Computed values

monoclinic SnSi3O8 (C2, no. 5) was studied in DFT-PBE, where its directionally averaged hole effective mass (harmonic mean) equals 3.178 m0.
Within GLLB-SC, SnGeSi2O8 (P1) (+1% biaxial strain in the (001) plane) (remark: doubtful) is found to have a directionally averaged hole effective mass (harmonic mean) of 3.271 m0.
monoclinic LiYO2 (+1.2% biaxial strain in the (001) plane) was studied in vdW-DF-cx (remark: doubtful), where its directionally averaged hole effective mass (harmonic mean) equals 1.482 m0.
Within DFT-PBEsol, orthorhombic Hf3SnO8 (Amm2, no. 38) is found to have a directionally averaged hole effective mass (harmonic mean) of 1.450 m0.
Ba3Ti2SnO9 (P4/mmm) (at 4 GPa) was studied in DFT-r2SCAN (remark: doubtful), where its directionally averaged hole effective mass (harmonic mean) equals 1.389 m0.
Within DFT-PBE, tetragonal InGa2Al5N8 (P-42m, no. 111) (remark: doubtful) is found to have a directionally averaged hole effective mass (harmonic mean) of 0.559 m0.
rhombohedral MgZn3O4 (R3m, no. 160) (-3% uniaxial strain along [1-100], other dimensions held) was studied in DFT-PBEsol, where its directionally averaged hole effective mass (harmonic mean) equals 0.595 m0, its elastic strain energy equals 7.602 meV/atom and its stress along the uniaxial loading direction (positive for tension) equals -6.535 GPa.
Within DFT (LDA), HgZnPI (Pmm2) (+2% biaxial strain in the (001) plane) is found to have a directionally averaged hole effective mass (harmonic mean) of 0.388 m0, an elastic strain energy of 5.252 meV/atom and a direction-averaged in-plane stress σip (positive for tension) of 1.526 GPa.
monoclinic WMoTe4 (Cc, no. 9) was studied in r2SCAN+rVV10, where its directionally averaged hole effective mass (harmonic mean) equals 1.330 m0.
zinc-blende AlAs (at 3 GPa) was studied in DFT (LDA), where its directionally averaged hole effective mass (harmonic mean) equals 0.238 m0.
monoclinic CsGaTe2 (C2/c, no. 15) (-3% biaxial strain in the (010) plane, other dimensions held) was studied in PBE+D3(BJ) (remark: doubtful), where its directionally averaged hole effective mass (harmonic mean) equals 0.670 m0.
trigonal MgZn2S2Se (P3m1, no. 156) was studied in vdW-DF-C09, where its directionally averaged hole effective mass (harmonic mean) equals 0.377 m0.
monoclinic LaBi3O8 (Cm, no. 8) (+3% biaxial strain in the (100) plane) was studied in DFT-r2SCAN (remark: doubtful), where its directionally averaged hole effective mass (harmonic mean) equals 2.639 m0 and its elastic strain energy equals 15.43 meV/atom.
monoclinic LaCuSTe (P2_1/c, no. 14) (+0.75% biaxial strain in the (010) plane) was studied in DFT-r2SCAN, where its directionally averaged hole effective mass (harmonic mean) equals 0.405 m0, its elastic strain energy equals 0.810 meV/atom and its direction-averaged in-plane stress σip (positive for tension) equals 0.800 GPa.
Within DFT-PBE, tetragonal BaSrTi2O6 (P4/mmm, no. 123) (-1.5% uniaxial strain along [001]) (remark: doubtful) is found to have a directionally averaged hole effective mass (harmonic mean) of 1.176 m0.
monoclinic Zn2SiGeAs4 (Pc, no. 7) was studied in MS2, where its directionally averaged hole effective mass (harmonic mean) equals 0.187 m0.